First-principles data

Task: estimate the PBEsol result for Si: silicon with 1 C, 1 O and 2 Si added, structure 442e41.
Answer: energy relative to the starting structure -0.06 eV